Calculated properties

Compound & System & Theory & Result \\
\hline
the transition state of the gas-phase ligand exchange TaH3Cp2 + Zn(C2H5)2 → TaH2(C2H5)Cp2 + ZnH(C2H5) & singlet path & ωB97X-D3(BJ) & length of the Ta-H bond being cleaved 1.85 Å; MBO of the breaking Ta–H bond 0.50; length of the Zn-C bond being cleaved 2.34 Å; MBO of the breaking Zn–C bond 0.28; incipient Ta–C bond distance 2.42 Å; BO_Mayer(Ta–C) of the forming bond 0.74 \\
gas-phase ligand exchange Ta(N(CH3)2)5 + BH3 → TaH(N(CH3)2)4 + BH2N(CH3)2 & - & ωB97X-D3(BJ) & r_Ta–H (new bond in product 1) 1.78 Å; Ta–H Mayer bond order in the first product (new bond) 0.99; Hirshfeld charge q(Ta) in the first product 0.65 e; r(B–N) for the bond formed in the second product 1.39 Å; Mayer bond index for the B-N bond formed in the second product 1.45; q(B) (Hirshfeld, second product) 0.10 e \\